Simulation summary

At the PET-MAD-S 1.6 (machine-learned potential) level, In₄NP₂Sb [No. 156] shows a lowest optical-branch frequency at the BZ center (negative for an imaginary mode) of 31.14 cm-1. According to PET-MAD-S 1.6 (machine-learned potential), CsTlZrF₆ [No. 149] has a lowest optical-branch frequency at the BZ center (negative for an imaginary mode) of -44.84 cm-1. According to MACE-MPA-0+D3(BJ) (machine-learned potential), ε-indium(II) selenide (+1.5% uniaxial deformation along [112̄0], cell otherwise fixed) has a lowest optical-branch frequency at the BZ center (negative for an imaginary mode) of 16.60 cm-1. According to DFT-r2SCAN, β-cristobalite silicon(IV) oxide [No. 122] (+3% shear, axes [110] and [001]) has a lowest optical-branch frequency at the BZ center (negative for an imaginary mode) of 132.7 cm-1. According to DFT-PBEsol, FeCo₂Mg₄ [No. 139] has a lowest optical-branch frequency at the BZ center (negative for an imaginary mode) of -112.9 cm-1. At the DFT-r2SCAN level, NiMoO3 [R-3] (+1% biaxial strain in the (0001) plane) shows a lowest optical-branch frequency at the BZ center (negative for an imaginary mode) of -250.4 cm-1. According to DFT-PBEsol, Mg₂HfZrCu₄ [No. 123] has a lowest optical-branch frequency at the BZ center (negative for an imaginary mode) of 63.84 cm-1, a phonon-limited in-plane resistivity ρ_ab at 300 K of 16.31 uOhm cm, a phonon-limited resistivity along the c axis at 300 K of 15.97 uOhm cm, an electron-phonon coupling parameter of 0.273 and an electron MFP at 300 K of 9.063 nm. According to DFT-PBEsol, BaNi₃Li₂ [No. 191] has a lowest optical-branch frequency at the BZ center (negative for an imaginary mode) of 33.08 cm-1, a phonon-limited in-plane resistivity ρ_ab at 300 K of 25.29 uOhm cm, a phonon-limited resistivity along the c axis at 300 K of 41.75 uOhm cm, an electron-phonon coupling parameter of 0.259 and an electron MFP at 300 K of 7.588 nm. According to MACE-MPA-0 (machine-learned potential), Nb₄B₂SnS [No. 187] has a lowest optical-branch frequency at the BZ center (negative for an imaginary mode) of 72.05 cm-1. At the DFT-r2SCAN level, Cd₂HgZnS₄ [No. 115] shows a lowest optical-branch frequency at the BZ center (negative for an imaginary mode) of 23.32 cm-1, a Tr(κ_L)/3 at 300 K of 1.834 W m⁻¹ K⁻¹, a basal-plane (⊥ c) lattice thermal conductivity at T = 300 K of 2.220 W m⁻¹ K⁻¹, a lattice thermal conductivity κ_L along c at 300 K of 1.062 W m⁻¹ K⁻¹ and a lattice thermal conductivity (κ_xx + κ_yy + κ_zz)/3 at 300 K with one isotope per element of 1.871 W m⁻¹ K⁻¹. At the DFT-PBEsol level, SrCaPt₂Mg [No. 44] shows a lowest optical-branch frequency at the BZ center (negative for an imaginary mode) of 81.52 cm-1. According to DFT-HSE06, MoNiAl [No. 187] (remark: doubtful) has a lowest optical-branch frequency at the BZ center (negative for an imaginary mode) of 89.14 cm-1. According to DFT-r2SCAN, ScTi₅ [No. 189] (in the ScZr₅ lattice) has a lowest optical-branch frequency at the BZ center (negative for an imaginary mode) of -93.85 cm-1. According to PET-OMat-S (machine-learned potential), Mg₂CdZnSe₄ [No. 156] has a lowest optical-branch frequency at the BZ center (negative for an imaginary mode) of 31.62 cm-1, a Tr(κ_L)/3 at 300 K of 5.347 W m⁻¹ K⁻¹, a basal-plane (⊥ c) lattice thermal conductivity at T = 300 K of 5.984 W m⁻¹ K⁻¹, a lattice thermal conductivity κ_L along c at 300 K of 4.075 W m⁻¹ K⁻¹ and a lattice thermal conductivity (κ_xx + κ_yy + κ_zz)/3 at 300 K with one isotope per element of 5.537 W m⁻¹ K⁻¹. According to DFT-PBEsol, MgCd₂ZnSe₄ [No. 6] (at 0.5 GPa) has a lowest optical-branch frequency at the BZ center (negative for an imaginary mode) of 31.18 cm-1. At the PET-OMat-S+D3(BJ) (machine-learned potential) level, Cs₂SnCl₅Br [No. 107] shows a lowest optical-branch frequency at the BZ center (negative for an imaginary mode) of 42.80 cm-1. According to DFT-r2SCAN, MgHe2TiF6 [Fm-3m] has a lowest optical-branch frequency at the BZ center (negative for an imaginary mode) of 72.34 cm-1, an average high-frequency dielectric constant of 2.181, a long-wavelength index of refraction (isotropic average) of 1.477 and a double refraction (n_e − n_o) of 0.000. At the PBE0 level, NaLiAu₂F₈ [No. 12] shows a lowest optical-branch frequency at the BZ center (negative for an imaginary mode) of -77.00 cm-1. According to DFT-PBEsol, InGa2P2Sb [Imm2] (remark: doubtful: differences from other cells or methods may come from unequal k-meshes, smearings or other settings) has a lowest optical-branch frequency at the BZ center (negative for an imaginary mode) of 42.28 cm-1. At the r2SCAN+D3(BJ) level, Se2Br [C2/m] (on the lattice of Se2Cl) shows a lowest optical-branch frequency at the BZ center (negative for an imaginary mode) of 31.14 cm-1. At the rVV10 level, SnSe (stannous selenide) [No. 166] (in the GeSe lattice) shows a lowest optical-branch frequency at the BZ center (negative for an imaginary mode) of 61.90 cm-1. According to DFT-HSE06, HfPtZn₂ [No. 216] has a lowest optical-branch frequency at the BZ center (negative for an imaginary mode) of 106.2 cm-1. At the PET-MAD-S 1.6 (machine-learned potential) level, Sn₄SSe₂Te [No. 160] shows a lowest optical-branch frequency at the BZ center (negative for an imaginary mode) of 34.68 cm-1. According to DFT-HSE06, CuNb2Sb3 [P-4m2] (+1.5% uniaxial strain along [001], other dimensions held) has a lowest optical-branch frequency at the BZ center (negative for an imaginary mode) of 91.81 cm-1.